Relaxed structures from a DFT study of Mg on Si's site at the Si core of the basal 90° Shockley partial in SiC (P63mc)

They can include metastable forms and reference structures, such as a clean host or a free molecule. Learned potentials proposed many of the starting structures, and made any amorphous part.

The defect in the dipole's cell (C448MgSi447), relaxed in r2SCAN:
896
Lattice="19.5304 -20.1947 -1.4829 17.7455 20.1947 1.5496 0 0 12.3107" pbc="T T T"
C 7.012 -2.977 -0.085
Si 5.334 -2.252 -0.102
C 19.1 -17.97 -0.026
Si 20.898 -17.345 -0.03
C 20.981 -15.45 -0.007
C 15.685 -15.428 -0.004
Si 17.458 -14.803 -0.002
Si 22.773 -14.827 -0.002
C 17.497 -12.909 0.016
C 22.813 -12.921 0.023
Si 15.732 -12.28 0.018
Si 21.041 -12.285 0.022
Si 26.388 -12.318 0.045
C 10.43 -10.412 0.028
C 15.736 -10.398 0.033
C 21.054 -10.387 0.039
Si 13.961 -9.782 0.034
Si 19.274 -9.758 0.04
Si 24.621 -9.749 0.047
C 8.649 -7.949 0.004
Si 10.421 -7.358 0.037
C 31.821 -5.326 0.031
Si 6.937 -4.851 -0.033
Si 28.233 -4.642 0.044
C 33.738 -2.814 0.003
C 28.284 -2.732 0.025
Si 31.971 -2.159 -0.005
C 26.4 -10.4 0.05
C 13.944 -7.901 0.051
C 19.257 -7.86 0.057
C 24.623 -7.83 0.059
C 29.979 -7.838 0.052
Si 15.698 -7.259 0.059
Si 21.029 -7.227 0.061
Si 26.409 -7.188 0.062
C 10.415 -5.507 0.061
C 15.649 -5.374 0.081
C 20.98 -5.332 0.078
C 26.412 -5.269 0.074
Si 12.141 -4.82 0.082
Si 17.396 -4.726 0.084
Si 22.75 -4.688 0.083
C 12.086 -2.934 0.129
C 17.282 -2.832 0.104
C 22.639 -2.791 0.104
Si 15.483 -2.218 0.117
Si 20.803 -2.18 0.102
Si 26.473 -2.105 0.108
C 15.254 -0.333 0.144
C 20.576 -0.29 0.119
Si 18.758 0.334 0.116
Si 23.73 0.524 0.112
Si 10.322 -2.408 0.154
C 26.846 -0.217 0.191
Si 13.424 0.278 0.193
C 9.897 -0.574 0.45
C 8.309 -0.558 1.1
C 4.438 -2.873 1.449
Si 7.891 -2.391 1.441
C 2.929 -0.316 1.417
C 29.658 -0.235 1.425
Si 4.757 0.293 1.368
C 4.935 2.184 1.432
Si 6.775 2.767 1.438
Si 18.245 -17.332 1.517
C 23.654 -15.471 1.533
C 18.327 -15.44 1.534
Si 14.832 -14.774 1.539
Si 20.108 -14.811 1.536
Si 7.769 -7.349 1.537
C 7.781 -5.492 1.52
Si 2.714 -2.212 1.454
Si 34.673 -2.188 1.537
Si 29.259 -2.099 1.547
C 34.875 -0.293 1.504
Si 36.68 0.333 1.51
Si 31.427 0.378 1.485
C 31.585 2.265 1.525
Si 33.357 2.879 1.528
C 6.817 4.675 1.494
Si 10.432 10.429 1.543
C 15.801 12.31 1.532
C 21.099 12.291 1.534
Si 17.585 12.934 1.529
Si 22.873 12.89 1.534
Si 12.247 12.965 1.529
C 17.646 14.826 1.509
C 22.91 14.767 1.511
Si 14.105 15.481 1.509
Si 19.437 15.455 1.503
C 19.555 17.352 1.473
Si 17.812 17.996 1.477
C 14.858 -12.893 1.556
C 20.15 -12.911 1.556
C 25.487 -12.947 1.576
Si 13.089 -12.276 1.556
Si 18.381 -12.282 1.558
Si 23.711 -12.295 1.567
C 13.088 -10.407 1.57
C 18.39 -10.392 1.575
C 23.727 -10.388 1.581
Si 11.312 -9.806 1.568
Si 16.613 -9.765 1.576
Si 21.946 -9.751 1.581
Si 27.293 -9.754 1.593
C 11.305 -7.943 1.577
C 16.592 -7.874 1.594
C 21.938 -7.843 1.597
C 27.303 -7.827 1.6
Si 13.056 -7.299 1.592
Si 18.356 -7.241 1.599
Si 23.719 -7.203 1.6
Si 29.092 -7.193 1.598
C 13.023 -5.424 1.617
C 18.303 -5.352 1.618
C 23.689 -5.294 1.613
C 29.117 -5.272 1.595
Si 9.544 -4.917 1.601
Si 14.755 -4.752 1.624
Si 20.062 -4.71 1.62
Si 30.945 -4.682 1.576
Si 25.478 -4.629 1.606
C 19.944 -2.814 1.637
C 31.034 -2.784 1.557
C 25.426 -2.696 1.61
Si 18.13 -2.198 1.643
Si 23.539 -2.157 1.626
C 10.506 2.084 1.646
C 15.93 2.204 1.643
Si 12.298 2.768 1.643
Si 17.689 2.844 1.631
Si 28.144 3.005 1.582
C 12.232 4.671 1.601
C 17.607 4.731 1.604
C 22.908 4.786 1.607
C 28.167 4.858 1.553
Si 8.623 5.284 1.56
Si 14.016 5.331 1.599
Si 19.372 5.374 1.6
Si 24.669 5.447 1.571
Si 29.932 5.441 1.554
C 8.634 7.216 1.554
C 13.989 7.238 1.576
C 19.334 7.265 1.578
C 24.63 7.325 1.59
C 29.952 7.314 1.567
Si 12.203 7.86 1.568
Si 17.555 7.884 1.574
Si 22.867 7.907 1.578
Si 28.178 7.923 1.565
C 12.208 9.772 1.55
C 17.548 9.774 1.555
C 22.851 9.779 1.56
Si 15.776 10.407 1.55
Si 21.087 10.404 1.553
Si 26.396 10.38 1.563
C 9.559 -3.087 1.665
C 14.654 -2.859 1.654
Si 12.868 -2.261 1.677
C 17.92 -0.313 1.657
C 23.277 -0.283 1.671
Si 16.102 0.312 1.674
Si 21.403 0.37 1.661
C 21.21 2.249 1.654
Si 22.949 2.916 1.66
C 12.576 -0.378 1.759
C 26.493 2.315 1.789
Si 10.703 0.185 1.89
Si 26.768 0.565 1.981
Si 7.49 0.207 2.748
C 5.618 -0.358 2.878
Si 28.898 0.552 2.941
Si 20.9 -17.344 3.049
Si 6.936 -4.851 3.044
C 7.012 -2.977 2.993
Si 5.334 -2.252 2.975
C 32.258 -0.273 3.023
Si 2.07 0.322 2.965
Si 34.046 0.347 3.048
C 7.682 2.105 2.968
C 2.238 2.214 2.987
Si 4.053 2.826 2.979
Si 5.927 5.331 3.034
C 20.29 14.811 3.046
Si 22.072 15.425 3.041
Si 16.782 15.465 3.045
C 16.898 17.363 3.021
C 19.104 -17.969 3.053
C 15.692 -15.424 3.075
C 20.982 -15.45 3.071
Si 17.463 -14.8 3.077
Si 22.774 -14.826 3.076
C 17.5 -12.906 3.095
C 22.814 -12.92 3.1
Si 15.736 -12.276 3.097
Si 21.041 -12.285 3.099
Si 26.387 -12.318 3.123
C 10.429 -10.414 3.103
C 15.737 -10.396 3.113
C 21.054 -10.388 3.115
C 26.399 -10.4 3.128
Si 13.963 -9.781 3.112
Si 19.274 -9.758 3.118
Si 24.621 -9.748 3.124
C 8.65 -7.947 3.083
C 13.944 -7.901 3.129
C 19.256 -7.86 3.134
C 24.621 -7.829 3.137
C 29.981 -7.84 3.136
Si 10.422 -7.356 3.115
Si 15.699 -7.259 3.136
Si 21.029 -7.227 3.138
Si 26.405 -7.179 3.137
C 10.415 -5.506 3.139
C 26.394 -5.251 3.147
C 31.826 -5.33 3.117
Si 28.197 -4.591 3.122
C 33.751 -2.819 3.086
C 28.194 -2.617 3.1
Si 31.99 -2.16 3.081
C 34.208 2.238 3.064
C 29.058 2.403 3.089
Si 9.54 2.691 3.137
Si 30.789 2.95 3.08
C 9.524 4.624 3.117
C 14.929 4.711 3.143
C 20.263 4.75 3.145
C 25.536 4.833 3.129
C 30.818 4.821 3.087
Si 11.316 5.294 3.13
Si 16.702 5.357 3.138
Si 22.022 5.399 3.138
Si 27.289 5.464 3.094
C 11.308 7.217 3.108
C 16.667 7.255 3.116
C 21.986 7.281 3.12
C 27.29 7.328 3.103
Si 9.529 7.86 3.094
Si 14.882 7.872 3.111
Si 20.214 7.892 3.115
Si 25.514 7.921 3.112
C 9.538 9.782 3.083
C 14.882 9.771 3.092
C 20.204 9.775 3.096
C 25.512 9.783 3.107
Si 13.106 10.411 3.087
Si 18.437 10.408 3.091
Si 23.738 10.392 3.096
C 13.13 12.323 3.072
C 18.457 12.303 3.071
C 23.74 12.265 3.079
Si 14.923 12.942 3.068
Si 20.235 12.923 3.068
C 14.98 14.838 3.05
C 15.649 -5.375 3.158
C 20.981 -5.332 3.153
Si 12.142 -4.819 3.16
Si 17.396 -4.727 3.16
Si 22.754 -4.687 3.156
C 12.086 -2.934 3.206
C 17.282 -2.834 3.18
C 22.652 -2.788 3.165
Si 10.322 -2.408 3.232
Si 15.483 -2.219 3.194
Si 20.811 -2.185 3.173
Si 26.249 -2.084 3.203
C 15.252 -0.334 3.22
C 20.589 -0.301 3.191
Si 18.766 0.331 3.191
Si 24.07 0.388 3.237
C 13.239 2.17 3.194
C 18.586 2.22 3.177
C 23.856 2.268 3.179
Si 15.011 2.819 3.177
Si 20.33 2.867 3.18
Si 25.578 2.965 3.181
C 25.845 -0.251 3.344
Si 13.424 0.278 3.27
C 9.896 -0.574 3.527
C 8.309 -0.558 4.177
Si 4.756 0.294 4.446
C 4.437 -2.872 4.527
Si 7.891 -2.391 4.519
Si 2.714 -2.212 4.532
C 2.927 -0.316 4.496
C 29.672 -0.21 4.471
C 4.934 2.184 4.51
Si 6.774 2.767 4.516
C 18.003 19.893 4.532
Si 18.248 -17.332 4.597
C 23.654 -15.471 4.611
C 18.328 -15.44 4.613
Si 14.831 -14.778 4.615
Si 20.109 -14.811 4.614
C 14.856 -12.894 4.632
C 20.151 -12.911 4.634
Si 13.088 -12.274 4.634
Si 18.382 -12.282 4.636
Si 23.711 -12.295 4.644
C 13.089 -10.406 4.648
Si 11.312 -9.808 4.645
Si 7.769 -7.347 4.615
C 7.781 -5.491 4.598
C 31.015 -2.772 4.626
Si 34.678 -2.188 4.618
Si 29.23 -2.06 4.608
C 34.884 -0.293 4.593
Si 36.684 0.334 4.593
Si 31.442 0.382 4.554
C 31.609 2.271 4.607
Si 33.372 2.882 4.61
Si 28.168 3.02 4.619
C 6.817 4.675 4.572
C 28.174 4.869 4.628
Si 8.623 5.284 4.638
Si 29.944 5.449 4.627
C 8.634 7.216 4.632
C 29.952 7.319 4.643
Si 12.202 7.86 4.646
Si 28.175 7.92 4.642
C 12.208 9.772 4.628
C 17.548 9.775 4.633
C 22.855 9.774 4.638
Si 10.432 10.428 4.623
Si 15.776 10.408 4.628
Si 21.088 10.403 4.631
Si 26.398 10.384 4.643
C 15.801 12.309 4.61
C 21.1 12.289 4.611
Si 17.586 12.933 4.607
Si 22.873 12.891 4.612
Si 12.249 12.963 4.612
C 17.647 14.826 4.587
C 22.91 14.768 4.589
Si 14.11 15.479 4.59
Si 19.437 15.455 4.581
C 19.556 17.352 4.551
Si 17.812 17.996 4.555
C 25.486 -12.947 4.654
C 18.39 -10.392 4.653
C 23.726 -10.389 4.659
Si 16.614 -9.765 4.655
Si 21.943 -9.754 4.659
Si 27.292 -9.751 4.669
C 11.304 -7.945 4.654
C 16.592 -7.874 4.672
C 21.932 -7.849 4.674
C 27.3 -7.821 4.674
Si 13.056 -7.299 4.67
Si 18.355 -7.242 4.676
Si 23.711 -7.21 4.678
Si 29.086 -7.18 4.669
C 13.023 -5.425 4.695
C 18.302 -5.353 4.695
C 23.673 -5.311 4.692
C 29.103 -5.247 4.662
Si 9.544 -4.917 4.678
Si 14.755 -4.753 4.702
Si 20.061 -4.712 4.696
Si 25.454 -4.651 4.7
Si 30.936 -4.67 4.65
C 9.559 -3.086 4.742
C 14.655 -2.86 4.732
C 19.945 -2.818 4.709
C 25.361 -2.756 4.729
Si 18.131 -2.2 4.717
Si 23.501 -2.153 4.721
C 17.918 -0.315 4.728
Si 16.101 0.311 4.748
Si 21.42 0.349 4.735
C 10.505 2.084 4.724
C 15.926 2.203 4.721
C 21.235 2.237 4.711
C 26.426 2.388 4.731
Si 12.297 2.768 4.721
Si 17.685 2.843 4.71
Si 22.975 2.888 4.707
C 12.232 4.671 4.678
C 17.605 4.731 4.682
C 22.911 4.77 4.678
Si 14.015 5.331 4.676
Si 19.368 5.376 4.677
Si 24.658 5.438 4.66
C 13.989 7.238 4.653
C 19.332 7.266 4.656
C 24.637 7.308 4.654
Si 17.554 7.884 4.652
Si 22.866 7.903 4.652
Si 12.869 -2.261 4.755
C 12.576 -0.378 4.836
C 23.225 -0.274 4.753
Si 26.637 0.547 4.938
Si 10.703 0.185 4.967
Si 7.491 0.207 5.825
Si 28.839 0.546 5.931
C 5.618 -0.358 5.956
Si 2.07 0.323 6.046
C 7.682 2.105 6.045
C 19.099 -17.97 6.135
Si 20.898 -17.345 6.129
Si 6.937 -4.851 6.122
C 7.012 -2.977 6.071
Si 5.334 -2.252 6.053
C 32.246 -0.269 6.107
Si 34.039 0.348 6.13
C 2.237 2.214 6.067
C 34.214 2.238 6.146
C 29.014 2.391 6.14
Si 4.052 2.826 6.058
Si 30.772 2.941 6.142
Si 5.927 5.331 6.112
C 18.458 12.303 6.149
Si 14.924 12.942 6.147
Si 20.235 12.922 6.146
C 14.982 14.837 6.131
C 20.29 14.811 6.124
Si 22.072 15.425 6.119
Si 16.784 15.465 6.124
C 16.901 17.363 6.102
C 20.98 -15.45 6.15
C 15.687 -15.426 6.151
Si 17.459 -14.802 6.154
Si 22.773 -14.827 6.154
C 17.499 -12.908 6.172
C 22.813 -12.921 6.178
Si 15.734 -12.277 6.174
Si 21.04 -12.286 6.178
Si 26.387 -12.317 6.2
C 10.428 -10.416 6.181
C 15.737 -10.397 6.19
C 21.053 -10.39 6.194
C 26.399 -10.398 6.205
Si 13.962 -9.781 6.191
Si 19.272 -9.76 6.196
Si 24.62 -9.75 6.202
C 8.65 -7.947 6.159
C 13.944 -7.901 6.207
C 19.254 -7.862 6.213
C 24.619 -7.832 6.214
C 29.977 -7.833 6.208
Si 10.422 -7.356 6.192
Si 15.699 -7.26 6.214
Si 21.025 -7.231 6.216
Si 26.404 -7.184 6.217
C 10.415 -5.506 6.216
C 15.65 -5.375 6.236
C 20.973 -5.338 6.232
C 26.391 -5.265 6.228
C 31.82 -5.325 6.191
Si 12.142 -4.819 6.238
Si 17.397 -4.727 6.238
Si 22.742 -4.694 6.235
Si 28.187 -4.584 6.195
C 33.742 -2.816 6.162
C 28.176 -2.61 6.17
Si 31.976 -2.156 6.154
C 18.591 2.219 6.248
C 23.854 2.267 6.25
Si 9.54 2.691 6.215
Si 20.341 2.862 6.24
Si 25.561 2.98 6.232
C 9.524 4.624 6.194
C 14.927 4.711 6.22
C 20.264 4.747 6.217
C 25.535 4.839 6.205
C 30.811 4.814 6.161
Si 11.316 5.294 6.208
Si 16.7 5.358 6.215
Si 22.022 5.393 6.21
Si 27.293 5.467 6.173
C 11.308 7.217 6.186
C 16.665 7.255 6.193
C 21.989 7.277 6.193
C 27.291 7.328 6.182
Si 9.528 7.861 6.172
Si 14.881 7.873 6.189
Si 20.215 7.892 6.191
Si 25.516 7.916 6.187
C 9.536 9.783 6.161
C 14.881 9.771 6.17
C 20.205 9.774 6.173
C 25.511 9.778 6.182
Si 13.106 10.412 6.166
Si 18.437 10.408 6.168
Si 23.738 10.391 6.174
C 13.131 12.322 6.152
C 23.74 12.265 6.156
C 12.086 -2.934 6.284
C 17.284 -2.834 6.257
C 22.624 -2.799 6.252
Si 10.322 -2.408 6.31
Si 15.484 -2.219 6.271
Si 20.795 -2.184 6.253
Si 26.23 -2.08 6.272
C 15.253 -0.334 6.297
C 20.563 -0.301 6.26
Si 13.424 0.278 6.347
Si 18.759 0.328 6.263
Si 24.039 0.379 6.309
C 13.237 2.17 6.272
Si 15.007 2.819 6.254
C 25.833 -0.227 6.427
C 9.897 -0.574 6.605
C 8.309 -0.558 7.255
C 29.6 -0.199 7.523
Si 4.758 0.293 7.524
C 4.438 -2.873 7.605
Si 7.892 -2.391 7.596
Si 2.714 -2.212 7.61
C 2.929 -0.316 7.574
Si 31.395 0.385 7.619
C 4.935 2.184 7.588
Si 6.775 2.767 7.594
C 6.817 4.675 7.649
C 19.556 17.352 7.63
Si 17.813 17.997 7.635
C 18.002 19.893 7.616
Si 18.236 -17.334 7.676
C 23.654 -15.471 7.689
C 18.322 -15.442 7.691
Si 14.826 -14.779 7.693
Si 20.105 -14.813 7.693
C 14.855 -12.897 7.709
C 20.149 -12.913 7.713
C 25.486 -12.947 7.732
Si 13.087 -12.278 7.713
Si 18.38 -12.284 7.715
Si 23.711 -12.296 7.722
C 13.088 -10.409 7.726
C 18.389 -10.394 7.732
C 23.726 -10.389 7.737
Si 11.312 -9.807 7.722
Si 16.613 -9.767 7.734
Si 21.943 -9.755 7.737
Si 27.292 -9.752 7.748
C 11.305 -7.944 7.731
Si 7.769 -7.349 7.692
Si 13.056 -7.299 7.747
Si 29.085 -7.18 7.745
C 7.782 -5.492 7.676
C 29.099 -5.246 7.735
Si 30.93 -4.667 7.725
C 30.999 -2.766 7.699
Si 34.67 -2.186 7.695
Si 29.209 -2.058 7.676
C 34.866 -0.292 7.678
Si 36.676 0.334 7.675
C 31.593 2.27 7.672
C 26.418 2.395 7.747
Si 33.361 2.88 7.682
Si 28.164 3.02 7.688
C 28.173 4.866 7.703
Si 8.623 5.284 7.715
Si 19.367 5.376 7.75
Si 24.658 5.439 7.744
Si 29.942 5.448 7.704
C 8.634 7.216 7.709
C 13.988 7.239 7.731
C 19.331 7.266 7.731
C 24.637 7.308 7.728
C 29.951 7.317 7.72
Si 12.202 7.861 7.723
Si 17.553 7.884 7.729
Si 22.865 7.903 7.728
Si 28.175 7.918 7.725
C 12.206 9.774 7.706
C 17.548 9.775 7.71
C 22.855 9.774 7.714
Si 10.431 10.432 7.699
Si 15.776 10.408 7.706
Si 21.088 10.403 7.709
Si 26.398 10.384 7.719
C 15.802 12.309 7.688
C 21.1 12.289 7.689
Si 17.586 12.933 7.685
Si 22.873 12.891 7.69
Si 12.247 12.968 7.687
C 17.647 14.826 7.666
C 22.91 14.768 7.667
Si 14.106 15.481 7.666
Si 19.438 15.455 7.659
C 16.592 -7.875 7.751
C 21.931 -7.85 7.752
C 27.299 -7.823 7.754
Si 18.355 -7.242 7.755
Si 23.709 -7.213 7.755
C 13.023 -5.424 7.772
C 18.301 -5.353 7.774
C 23.669 -5.313 7.771
Si 9.544 -4.917 7.756
Si 14.756 -4.753 7.78
Si 20.06 -4.712 7.776
Si 25.45 -4.657 7.773
C 9.559 -3.086 7.82
C 14.656 -2.859 7.809
C 19.943 -2.818 7.795
C 25.348 -2.761 7.799
Si 12.87 -2.261 7.832
Si 18.129 -2.199 7.798
Si 23.484 -2.158 7.794
C 17.914 -0.315 7.806
C 23.175 -0.281 7.812
Si 16.099 0.311 7.826
Si 21.389 0.349 7.796
C 10.505 2.084 7.802
C 15.925 2.203 7.795
C 21.229 2.238 7.78
Si 12.297 2.768 7.799
Si 17.683 2.843 7.779
Si 22.968 2.893 7.774
C 12.232 4.671 7.756
C 17.604 4.731 7.756
C 22.909 4.773 7.752
Si 14.015 5.331 7.754
C 12.577 -0.378 7.914
Si 10.703 0.185 8.045
Si 26.589 0.558 8.014
Si 7.491 0.207 8.903
C 5.619 -0.358 9.033
Si 28.772 0.558 9.006
C 7.013 -2.977 9.148
Si 5.334 -2.252 9.131
Si 2.071 0.322 9.122
C 7.682 2.105 9.123
C 2.238 2.214 9.144
Si 4.053 2.826 9.135
C 19.098 -17.971 9.209
Si 20.897 -17.345 9.204
C 20.98 -15.451 9.227
C 15.677 -15.431 9.231
Si 17.453 -14.805 9.233
Si 22.773 -14.827 9.231
C 8.649 -7.949 9.237
Si 6.937 -4.851 9.2
C 33.733 -2.811 9.237
C 28.165 -2.618 9.245
Si 31.962 -2.156 9.228
C 32.181 -0.265 9.192
Si 34.007 0.349 9.212
C 34.192 2.237 9.225
C 29.025 2.391 9.199
Si 30.769 2.942 9.209
C 30.808 4.813 9.239
Si 5.927 5.331 9.19
Si 9.529 7.86 9.248
C 9.536 9.782 9.237
C 14.882 9.771 9.248
Si 13.106 10.412 9.242
Si 18.437 10.408 9.246
C 13.13 12.324 9.227
C 18.458 12.303 9.226
C 23.74 12.265 9.233
Si 14.923 12.943 9.224
Si 20.235 12.923 9.224
C 14.98 14.839 9.207
C 20.291 14.812 9.202
Si 22.072 15.425 9.197
Si 16.782 15.466 9.201
C 16.896 17.365 9.179
C 17.495 -12.91 9.251
C 22.813 -12.921 9.256
Si 15.73 -12.282 9.253
Si 21.04 -12.286 9.255
Si 26.387 -12.318 9.277
C 10.43 -10.413 9.255
C 15.735 -10.4 9.269
C 21.053 -10.389 9.273
C 26.399 -10.4 9.283
Si 13.961 -9.783 9.269
Si 19.273 -9.759 9.274
Si 24.62 -9.75 9.28
C 13.944 -7.902 9.284
C 19.255 -7.861 9.291
C 24.619 -7.831 9.292
C 29.98 -7.84 9.28
Si 10.422 -7.358 9.27
Si 15.698 -7.26 9.292
Si 21.027 -7.228 9.294
Si 26.403 -7.184 9.297
C 10.415 -5.507 9.293
C 15.649 -5.374 9.314
C 20.978 -5.334 9.312
C 26.388 -5.258 9.309
C 31.819 -5.324 9.264
Si 12.141 -4.82 9.315
Si 17.396 -4.726 9.317
Si 22.749 -4.691 9.316
Si 28.185 -4.594 9.271
C 17.282 -2.833 9.337
C 22.641 -2.794 9.344
Si 20.8 -2.184 9.336
Si 26.213 -2.102 9.336
C 20.56 -0.3 9.338
Si 18.751 0.331 9.342
Si 23.965 0.382 9.341
C 13.239 2.17 9.35
C 18.58 2.22 9.319
C 23.846 2.27 9.318
Si 9.541 2.691 9.293
Si 15.011 2.819 9.332
Si 20.322 2.869 9.303
Si 25.569 2.976 9.269
C 9.524 4.624 9.272
C 14.929 4.711 9.298
C 20.26 4.751 9.289
C 25.534 4.833 9.282
Si 11.316 5.294 9.286
Si 16.702 5.357 9.292
Si 22.017 5.401 9.285
Si 27.294 5.455 9.259
C 11.308 7.217 9.264
C 16.667 7.255 9.271
C 21.985 7.282 9.266
C 27.291 7.321 9.263
Si 14.882 7.872 9.267
Si 20.213 7.893 9.267
Si 25.514 7.921 9.264
C 20.204 9.775 9.251
C 25.513 9.782 9.256
Si 23.738 10.391 9.252
C 12.086 -2.934 9.362
Si 10.322 -2.408 9.387
Si 15.483 -2.218 9.35
C 15.254 -0.333 9.377
C 25.715 -0.269 9.449
Si 13.424 0.278 9.426
C 9.897 -0.574 9.683
C 8.309 -0.558 10.333
Si 4.758 0.293 10.601
Si 18.238 -17.334 10.749
C 4.438 -2.873 10.682
Si 7.892 -2.391 10.674
Si 2.714 -2.212 10.687
C 2.93 -0.317 10.65
C 34.869 -0.293 10.742
C 29.441 -0.197 10.654
Si 36.677 0.333 10.745
Si 31.336 0.392 10.717
C 4.936 2.184 10.665
C 26.513 2.281 10.661
Si 6.775 2.767 10.672
C 6.817 4.675 10.727
C 17.646 14.827 10.743
C 22.91 14.767 10.745
Si 14.103 15.483 10.741
Si 19.437 15.455 10.736
C 19.555 17.352 10.706
Si 17.812 17.997 10.711
C 18.004 19.892 10.69
C 23.654 -15.471 10.766
C 18.323 -15.443 10.767
Si 14.815 -14.792 10.773
Si 20.106 -14.812 10.769
C 14.849 -12.905 10.789
C 20.149 -12.912 10.79
C 25.486 -12.947 10.809
Si 13.084 -12.28 10.79
Si 18.38 -12.284 10.792
Si 23.711 -12.296 10.8
C 13.086 -10.41 10.803
C 18.389 -10.393 10.809
C 23.727 -10.389 10.815
Si 11.311 -9.808 10.8
Si 16.613 -9.766 10.81
Si 21.945 -9.752 10.814
Si 27.293 -9.755 10.825
C 11.304 -7.945 10.809
C 16.592 -7.874 10.828
C 21.936 -7.844 10.83
C 27.302 -7.828 10.829
Si 7.768 -7.349 10.77
Si 13.055 -7.299 10.825
Si 18.356 -7.241 10.832
Si 23.717 -7.206 10.834
Si 29.09 -7.193 10.816
C 7.782 -5.492 10.753
C 29.11 -5.271 10.801
Si 9.544 -4.918 10.834
Si 30.933 -4.673 10.799
C 31.002 -2.764 10.772
Si 34.669 -2.187 10.77
Si 29.206 -2.094 10.757
C 21.199 2.249 10.836
C 31.557 2.269 10.76
Si 22.936 2.922 10.827
Si 33.341 2.876 10.766
Si 28.172 2.977 10.769
C 12.233 4.671 10.834
C 17.607 4.731 10.836
C 22.903 4.789 10.821
C 28.169 4.836 10.79
Si 8.623 5.284 10.793
Si 14.016 5.331 10.832
Si 19.371 5.374 10.83
Si 29.931 5.434 10.785
Si 24.663 5.455 10.832
C 8.634 7.216 10.787
C 13.989 7.238 10.809
C 19.334 7.265 10.81
C 24.627 7.33 10.787
C 29.951 7.308 10.797
Si 12.203 7.86 10.801
Si 17.555 7.884 10.807
Si 22.864 7.909 10.802
Si 28.179 7.922 10.803
C 12.208 9.772 10.783
C 17.548 9.774 10.788
C 22.851 9.78 10.792
Si 10.432 10.428 10.774
Si 15.776 10.408 10.783
Si 21.087 10.405 10.787
Si 26.397 10.38 10.799
C 15.801 12.31 10.765
C 21.099 12.291 10.767
Si 17.586 12.934 10.762
Si 22.873 12.89 10.768
Si 12.247 12.967 10.762
C 13.023 -5.424 10.85
C 18.302 -5.351 10.852
C 23.685 -5.298 10.852
Si 14.755 -4.752 10.858
Si 20.061 -4.71 10.855
Si 25.473 -4.64 10.868
C 9.559 -3.087 10.898
C 14.655 -2.859 10.888
C 19.943 -2.814 10.874
C 25.411 -2.714 10.922
Si 12.869 -2.261 10.91
Si 18.128 -2.198 10.877
Si 23.517 -2.163 10.89
C 17.918 -0.312 10.889
C 23.188 -0.29 10.885
Si 16.1 0.312 10.906
Si 21.364 0.369 10.876
C 10.506 2.084 10.879
C 15.929 2.204 10.875
Si 12.299 2.768 10.876
Si 17.688 2.844 10.861
C 12.576 -0.378 10.992
Si 26.295 0.586 10.96
Si 10.703 0.185 11.123
Si 7.491 0.207 11.98
C 5.619 -0.358 12.111
C 32.212 -0.269 12.243
Si 2.071 0.322 12.198
C 7.682 2.105 12.201
C 2.238 2.214 12.22
Si 4.052 2.826 12.212
Si 34.022 0.347 12.273
Si 28.773 0.451 12.267
C 34.197 2.235 12.297
C 28.949 2.314 12.325
Si 30.727 2.91 12.312
C 9.524 4.624 12.35
C 30.788 4.789 12.323
C 25.527 4.985 12.348
Si 5.927 5.331 12.267
Si 27.272 5.468 12.331
C 11.309 7.217 12.342
C 16.668 7.254 12.349
C 21.992 7.281 12.349
C 27.311 7.34 12.337
Si 9.529 7.86 12.326
Si 14.882 7.872 12.345
Si 20.218 7.891 12.347
Si 25.517 7.897 12.342
C 9.538 9.782 12.315
C 14.882 9.771 12.325
C 20.204 9.775 12.329
C 25.511 9.772 12.337
Si 13.106 10.412 12.319
Si 18.437 10.407 12.324
Si 23.739 10.389 12.329
C 13.13 12.323 12.304
C 18.457 12.303 12.304
C 23.74 12.264 12.311
Si 14.922 12.943 12.301
Si 20.235 12.923 12.302
C 14.979 14.84 12.283
C 20.29 14.812 12.279
Si 22.072 15.425 12.275
Si 16.781 15.466 12.278
C 16.895 17.364 12.254
C 13.24 2.17 12.428
C 18.592 2.222 12.405
C 23.599 2.251 12.397
Si 9.541 2.691 12.371
Si 15.011 2.819 12.41
Si 20.34 2.868 12.399
Mg 25.567 2.938 12.403
C 14.93 4.711 12.376
C 20.266 4.75 12.374
Si 11.317 5.294 12.363
Si 16.703 5.357 12.371
Si 22.025 5.397 12.368
C 18.003 19.892 13.764
